Computed values

compound & symmetry & case & method & result \\
\hline
tetragonal BaYSb & #139 & face: (0 0 1) & a learned potential, on slabs that it relaxed and DFT didn't & weighted surface energy ⟨γ⟩ from the Wulff construction (slabs optimised with an ML potential, not with DFT) 0.57 J/m2; relative area of the predominant {hkl} family on the equilibrium crystal shape (ECS), from MLIP-optimized slabs without DFT reoptimization 47 %; flatness of the Wulff polyhedron based on surface slabs relaxed only with a machine-learned force field 2.06; elongation of the equilibrium crystal shape from slabs relaxed with a machine-learned potential rather than DFT 1; sphericity Ψ of the Wulff construction from slabs optimized with a machine-learned interatomic potential and not with DFT 0.84; A({001})/A_total in the Wulff construction (slabs relaxed by MLIP only, not DFT) 47 % \\
hexagonal NdCuO2 & #194 & face: (1 0 4) & a learned potential, on slabs that it relaxed and DFT didn't & weighted surface energy ⟨γ⟩ from the Wulff construction (slabs optimised with an ML potential, not with DFT) 0.95 J/m2; relative area of the predominant {hkl} family on the equilibrium crystal shape (ECS), from MLIP-optimized slabs without DFT reoptimization 75 %; flatness of the Wulff polyhedron based on surface slabs relaxed only with a machine-learned force field 1; elongation of the equilibrium crystal shape from slabs relaxed with a machine-learned potential rather than DFT 1.82; sphericity Ψ of the Wulff construction from slabs optimized with a machine-learned interatomic potential and not with DFT 0.83; A({104})/A_total in the Wulff construction (slabs relaxed by MLIP only, not DFT) 2 % \\
rhombohedral strontium hexafluorogermanate & #166 & - & a learned potential, on slabs that it relaxed and DFT didn't & weighted surface energy ⟨γ⟩ from the Wulff construction (slabs optimised with an ML potential, not with DFT) 0.38 J/m2; relative area of the predominant {hkl} family on the equilibrium crystal shape (ECS), from MLIP-optimized slabs without DFT reoptimization 74 %; flatness of the Wulff polyhedron based on surface slabs relaxed only with a machine-learned force field 1; elongation of the equilibrium crystal shape from slabs relaxed with a machine-learned potential rather than DFT 1.84; sphericity Ψ of the Wulff construction from slabs optimized with a machine-learned interatomic potential and not with DFT 0.86 \\
AgHg & P-3m1 & face: (0 0 1) & a learned potential, on slabs that it relaxed and DFT didn't & weighted surface energy ⟨γ⟩ from the Wulff construction (slabs optimised with an ML potential, not with DFT) 0.66 J/m2; relative area of the predominant {hkl} family on the equilibrium crystal shape (ECS), from MLIP-optimized slabs without DFT reoptimization 46 %; flatness of the Wulff polyhedron based on surface slabs relaxed only with a machine-learned force field 1.27; elongation of the equilibrium crystal shape from slabs relaxed with a machine-learned potential rather than DFT 1; sphericity Ψ of the Wulff construction from slabs optimized with a machine-learned interatomic potential and not with DFT 0.89; A({001})/A_total in the Wulff construction (slabs relaxed by MLIP only, not DFT) 32 % \\
hexagonal Mo2Ga2C & #194 & - & a learned potential, on slabs that it relaxed and DFT didn't & weighted surface energy ⟨γ⟩ from the Wulff construction (slabs optimised with an ML potential, not with DFT) 2.05 J/m2; relative area of the predominant {hkl} family on the equilibrium crystal shape (ECS), from MLIP-optimized slabs without DFT reoptimization 42 %; flatness of the Wulff polyhedron based on surface slabs relaxed only with a machine-learned force field 1; elongation of the equilibrium crystal shape from slabs relaxed with a machine-learned potential rather than DFT 1.11; sphericity Ψ of the Wulff construction from slabs optimized with a machine-learned interatomic potential and not with DFT 0.91 \\
Nd2O2Te & I4/mmm & - & a learned potential, on slabs that it relaxed and DFT didn't & weighted surface energy ⟨γ⟩ from the Wulff construction (slabs optimised with an ML potential, not with DFT) 0.90 J/m2; relative area of the predominant {hkl} family on the equilibrium crystal shape (ECS), from MLIP-optimized slabs without DFT reoptimization 72 %; flatness of the Wulff polyhedron based on surface slabs relaxed only with a machine-learned force field 1.38; elongation of the equilibrium crystal shape from slabs relaxed with a machine-learned potential rather than DFT 1; sphericity Ψ of the Wulff construction from slabs optimized with a machine-learned interatomic potential and not with DFT 0.89 \\
tetragonal Ce2N2BrCl & #99 & - & a learned potential, on slabs that it relaxed and DFT didn't & weighted surface energy ⟨γ⟩ from the Wulff construction (slabs optimised with an ML potential, not with DFT) 0.48 J/m2; relative area of the predominant {hkl} family on the equilibrium crystal shape (ECS), from MLIP-optimized slabs without DFT reoptimization 66 %; flatness of the Wulff polyhedron based on surface slabs relaxed only with a machine-learned force field 3.72; elongation of the equilibrium crystal shape from slabs relaxed with a machine-learned potential rather than DFT 1; sphericity Ψ of the Wulff construction from slabs optimized with a machine-learned interatomic potential and not with DFT 0.68 \\
trigonal Ag2PtO2 & #164 & face: (0 0 1) & a learned potential, on slabs that it relaxed and DFT didn't & weighted surface energy ⟨γ⟩ from the Wulff construction (slabs optimised with an ML potential, not with DFT) 0.43 J/m2; relative area of the predominant {hkl} family on the equilibrium crystal shape (ECS), from MLIP-optimized slabs without DFT reoptimization 69 %; flatness of the Wulff polyhedron based on surface slabs relaxed only with a machine-learned force field 1; elongation of the equilibrium crystal shape from slabs relaxed with a machine-learned potential rather than DFT 1.41; sphericity Ψ of the Wulff construction from slabs optimized with a machine-learned interatomic potential and not with DFT 0.88; A({001})/A_total in the Wulff construction (slabs relaxed by MLIP only, not DFT) 15 % \\
trigonal Tl2PtF6 & #164 & - & a learned potential, on slabs that it relaxed and DFT didn't & weighted surface energy ⟨γ⟩ from the Wulff construction (slabs optimised with an ML potential, not with DFT) 0.22 J/m2; relative area of the predominant {hkl} family on the equilibrium crystal shape (ECS), from MLIP-optimized slabs without DFT reoptimization 43 %; flatness of the Wulff polyhedron based on surface slabs relaxed only with a machine-learned force field 1.26; elongation of the equilibrium crystal shape from slabs relaxed with a machine-learned potential rather than DFT 1; sphericity Ψ of the Wulff construction from slabs optimized with a machine-learned interatomic potential and not with DFT 0.90 \\
trigonal Ti2Cd3 & #164 & face: (0 0 1) & a learned potential, on slabs that it relaxed and DFT didn't & weighted surface energy ⟨γ⟩ from the Wulff construction (slabs optimised with an ML potential, not with DFT) 1.09 J/m2; relative area of the predominant {hkl} family on the equilibrium crystal shape (ECS), from MLIP-optimized slabs without DFT reoptimization 34 %; flatness of the Wulff polyhedron based on surface slabs relaxed only with a machine-learned force field 1.28; elongation of the equilibrium crystal shape from slabs relaxed with a machine-learned potential rather than DFT 1; sphericity Ψ of the Wulff construction from slabs optimized with a machine-learned interatomic potential and not with DFT 0.91; A({001})/A_total in the Wulff construction (slabs relaxed by MLIP only, not DFT) 34 % \\
CrVO4-type indium orthophosphate & - & - & a learned potential, on slabs that it relaxed and DFT didn't & weighted surface energy ⟨γ⟩ from the Wulff construction (slabs optimised with an ML potential, not with DFT) 0.82 J/m2; relative area of the predominant {hkl} family on the equilibrium crystal shape (ECS), from MLIP-optimized slabs without DFT reoptimization 89 %; flatness of the Wulff polyhedron based on surface slabs relaxed only with a machine-learned force field 1.57; elongation of the equilibrium crystal shape from slabs relaxed with a machine-learned potential rather than DFT 1.05; sphericity Ψ of the Wulff construction from slabs optimized with a machine-learned interatomic potential and not with DFT 0.83 \\
tetragonal Zr2Si2TeS & #99 & face: (0 0 1) & a learned potential, on slabs that it relaxed and DFT didn't & weighted surface energy ⟨γ⟩ from the Wulff construction (slabs optimised with an ML potential, not with DFT) 0.73 J/m2; relative area of the predominant {hkl} family on the equilibrium crystal shape (ECS), from MLIP-optimized slabs without DFT reoptimization 67 %; flatness of the Wulff polyhedron based on surface slabs relaxed only with a machine-learned force field 4.22; elongation of the equilibrium crystal shape from slabs relaxed with a machine-learned potential rather than DFT 1; sphericity Ψ of the Wulff construction from slabs optimized with a machine-learned interatomic potential and not with DFT 0.67; A({001})/A_total in the Wulff construction (slabs relaxed by MLIP only, not DFT) 67 % \\